Simulation summary

[r2SCAN] VTa₄N₅ (P6̄m2, no. 187): density = 13.47 g/cm³, mean distance to the nearest neighbour = 2.190 Å, lattice constant a = 2.911 Å, lattice constant c = 14.19 Å, mean distance from the V site to its 6 nearest neighbours = 2.131 Å